At the r2SCAN level, monoclinic Ga$_8$O$_{18}$B$_4$ (No. 8) shows a computed Kane energy at the minimum direct band gap of 0.06 eV.

According to r²SCAN+rVV10, monoclinic AsS$_2$ (No. 12) has a computed Kane energy at the minimum direct band gap of 1.41 eV and a computed absorption onset relative to the band gap of 0.31 eV.

At the r²SCAN+U level, ZrV2O7 (Pa-3) shows a computed Kane energy at the minimum direct band gap of 0.00 eV, a computed absorption onset relative to the band gap of 0.14 eV, a Δn(589 nm) of 0.000 and a refractive index at 589 nm of 2.20.

At the r2SCAN level, tetragonal GaZn$_2$CuTe$_4$ (No. 121) shows a computed Kane energy at the minimum direct band gap of 3.33 eV.

According to r2SCAN, triclinic LaBN$_2$ (No. 2) (gap: HSE06, wavelength: 589, thickness: 500) has a computed Kane energy at the minimum direct band gap of 0.02 eV.

At the r²SCAN+rVV10 level, rhombohedral Cu$_2$Li$_7$N$_3$ (No. 166) shows a computed Kane energy at the minimum direct band gap of 0.01 eV.

According to r2SCAN, CaMnO3 (Pnma) has a computed Kane energy at the minimum direct band gap of 0.04 eV.

According to r2SCAN, spinel zinc manganese oxide has a computed Kane energy at the minimum direct band gap of 0.33 eV.

According to r2SCAN, hexagonal yttrium orthoscandate (No. 185) (gap: HSE06, wavelength: 589, thickness: 500) has a computed Kane energy at the minimum direct band gap of 0.02 eV.

At the r2SCAN level, tetragonal BeCu$_2$SiTe$_4$ (No. 82) shows a computed Kane energy at the minimum direct band gap of 1.74 eV.

At the r2SCAN level, tetragonal ordered Mg$_{0.75}$Hg$_{0.25}$Te (No. 121) shows a computed Kane energy at the minimum direct band gap of 9.04 eV.

At the r2SCAN level, orthorhombic ZnCu$_2$GeTe$_2$S$_2$ (No. 31) shows a computed Kane energy at the minimum direct band gap of 1.62 eV.

At the r²SCAN+rVV10 level, orthorhombic ZnCd$_2$Se$_2$S (No. 36) shows a computed Kane energy at the minimum direct band gap of 3.45 eV.

At the r²SCAN+U level, triclinic MnNi$_3$Nd$_4$O$_{12}$ (No. 2) (gap: HSE06, wavelength: 633, thickness: 200) (remark: 4f levels left out) shows a computed Kane energy at the minimum direct band gap of 0.42 eV.

According to r2SCAN, Ba3CaNb2O9 (P-3m1) (gap: HSE06, wavelength: 589, thickness: 500) has a computed Kane energy at the minimum direct band gap of 0.00 eV.

According to r2SCAN, ZnAl2O4 spinel (Fd-3m) (gap: HSE06, wavelength: 589, thickness: 500) has a computed Kane energy at the minimum direct band gap of 8.32 eV.